DFT results

formula; space group; functional; shear modulus G [GPa]; elastic modulus [GPa]
Hf6TcFe5; Immm; r2SCAN; 103; 260
Ga8Ni3Y3; Immm, orthorhombic; PBEsol; 67; 166
Fe10GaB3; Fm-3m; r2SCAN; 74; 197
Cu2InSSe2; Cmc21, orthorhombic; r2SCAN; 21; 57.1